1. Ba2Se3 (space group Cmc21): r2SCAN+rVV10 distance to the next valence band 0.08 eV
2. AgPd2Te4 (space group P2/m): r2SCAN+rVV10 resistivity times mean free path along worst axis 26.1 ×10⁻¹⁶ Ω m²
3. C14H6K2O18Tb2 (space group P-1): r2SCAN+rVV10 field gradient Vzz (K) 1.99 ×10²¹ V/m², field gradient's asymmetry (K) 0.76, quadrupole coupling size (K) 2.91 MHz, highest NQR line (K) 1.58 MHz
4. Y2AgSi (space group Amm2): DFT (r2SCAN) mean Bader charge (Y) 1.66 e, mean Bader charge (Ag) -1.58 e, mean Bader charge (Si) -1.75 e